DFT results

| crystal | symmetry | case | functional | remark | result | expt. |
|---|---|---|---|---|---|---|
| GeBiSbTe4 | C2/m | two-dimensional crystal, 1L | HSE06 hybrid DFT | - | EA 4.09 eV | - |
| Zr2Au(101) slab | I4/mmm | film 15.7 angstroms in thickness | DFT (PBEsol) | - | WF 3.38 eV | - |
| SnPtSe4 | C2/m | two-dimensional crystal, 1L | r²SCAN+D3(BJ)-ATM | - | E_form -0.39 eV/atom | - |
| layered hexagonal AlN(11-20) slab | - | film 6.6 angstroms in thickness | DFT (PBE) | - | calculated Eg 2.16 eV | bulk AlN (phase not stated): band gap = 6.2 eV (extrapolated to 0 K, Varshni fit) |
| InGaSSe | Cm | two-dimensional crystal, 1L | rev-vdW-DF2 | - | E_form -0.52 eV/atom | - |
| NaCl-type MgTe(001) slab | - | film 11.9 angstroms in thickness | PBE+D3 | - | EA 4.24 eV | - |
| BiGaO3(001) slab | C2/m | film 13.8 angstroms in thickness | DFT (PBE) | - | surface energy per unit area 0.33 J/m2 | - |
| RbPb2AsBr2(11-20) slab | P-6m2 | film 8.6 angstroms in thickness | r2SCAN meta-GGA | - | surface energy per unit area 0.26 J/m2 | - |
| akimotoite (MgSiO3) | R-3 | neutral Si-on-Mg antisite, 40-atom cell | r²SCAN0+D4 | doubtful | calculated largest energy gap near the Fermi level 5.272 eV | undoped MgSiO3 (enstatite, Pbca): band gap = 8.8 eV (300 K, normal-incidence specular reflectance) |
| AlB2-type ZrB2(11-20) slab | - | film 4.7 angstroms in thickness | r2SCAN meta-GGA | - | mean nearest-neighbour distance 2.010 Å; slab thickness d between the centres of the outermost atoms 3.287 Å; shortest interatomic distance 1.727 Å | - |
| TiAl4(100) slab | C2/m | film 10.9 angstroms in thickness | DFT (PBE) | - | mean density of states in a window of roughly ±0.2 eV centred on EF 0.545 states/eV per atom | - |
| Ru3RhAl4 | Im-3m | Vac_Ru⁰, 32-site supercell | vdW-DF-cx | - | mean density of states in a window of roughly ±0.4 eV centred on EF 0.607 states/eV per atom | - |
| In3PAsSb | Imm2 | Te substituting for Sb, 1 in 5 | DFT (PBEsol) | - | lattice parameter a 4.357 Å; b 4.366 Å; unit cell dimension c 18.66 Å; doped-site bond distance d_avg, averaged over the 4 nearest neighbours 2.882 Å; atomic volume change ΔΩ/Ω0 0.888 % | - |
| Al2AsP | P-4m2 | - | HSE06 hybrid DFT | - | calculated Eg 1.95 eV | - |
| W4SeS7 | R3m | two-dimensional crystal, N = 2 layers | DFT-LDA | doubtful | EA 4.30 eV | - |
| ScCu2InO4 | P-3m1 | under -1% of biaxial strain in the (0001) plane | HSE03 | - | calculated largest energy gap near the Fermi level 1.951 eV; calculated highest occupied to lowest unoccupied eigenvalue gap 1.951 eV | - |